Computed values

Crystal & Space group & System & Theory & Remark & Energy of formation [eV] \\
\hline
PtCu$_{6}$Zn & P4/mmm & neutral Zn-on-Cu antisite (site 1 of 2), 32-atom cell, from the pure elements & DFT-PBEsol & - & -0.29 \\
Ca$_{4}$HfNb$_{3}$N$_{8}$ & R$\bar{3}$m & neutral interstitial C, 32-atom cell, from the pure elements & DFT (r2SCAN) & - & 3.89 \\
NpNi$_{2}$Si$_{2}$ & I4/mmm & neutral Ni vacancy defect, 40-atom cell, from the pure elements & SevenNet-l3i5 (machine-learned potential) & - & 0.69 \\
MgRh$_{3}$Zn$_{2}$O$_{8}$ & R$\bar{3}$m & neutral Mg-on-Rh antisite, 28-atom cell, from the pure elements & r2SCAN+D3(BJ)+SOC & doubtful: it includes the strain energy of another functional's geometry & -3.55 \\